crystal; case; method; remark; ¹⁷O quadrupole coupling constant (C_Q) [MHz]
amorphous InGaZnO4; "O atom (bonded to 2 Ga and 1 Zn; 3.94 Å from the defect) at an O vacancy holding one H (charge +1; as H on metal; the missing O was bonded to 2 In and 1 Ga; nearest metals Ga at 1.8 Å, In at 2.2 Å, In at 3.0 Å, Ga at 3.7 Å and Ga at 3.7 Å)"; HSE06 on r²SCAN geometries; "such values missed their lab check; a learned potential made the glass"; 5.66